Calculated properties

CH5SeSBr3 in P1
functional: r2SCAN + spin-orbit coupling
VB spin splitting: 22 meV
valence-band spin-splitting strength αv: 0.98 eV Å
conduction-band spin splitting: 5 meV
coefficient α of the linear-in-k spin splitting in the conduction band: 0.55 eV Å